r²SCAN predicts that HfTiNiSi3 (Pm) has a lattice constant a of 3.718 Å, a lattice constant b of 3.589 Å, a lattice constant c of 6.922 Å, a density of 6.893 g/cm³, a mean distance to the nearest neighbour of 2.517 Å and a mean distance from Ti to its 10 nearest neighbours of 2.605 Å.